Calculated properties

crystal & functional & shortest Hf-N distance (adsorbate Hf, surface N) [angstrom] & shortest bond from adsorbate Hf to surface Hf [angstrom] & shortest C-Hf distance (adsorbate C, surface Hf) [angstrom] & shortest H-Hf distance (adsorbate H, surface Hf) [angstrom] & longest Hf-C bond length in the adsorbate [angstrom] & maximum C–C bond distance in the adsorbate [angstrom] \\
\hline
Hf(MeCp)2(CH3) adsorbed on Hf/N-terminated HfN(100) & rev-vdW-DF2 & 2.36 & 3.37 & 2.44 & 2.23 & 2.65 & 1.49 \\